First-principles data

HSE06 run on BiClMnSe2 in C2/m finished: computed Eg (direct) = 2.02 eV, computed Eg^SOC = 1.41 eV
r2SCAN run on Ta2Co3Ge in P63/mmc finished: density of states at the Fermi energy including spin-orbit interaction = 0.88 per eV per atom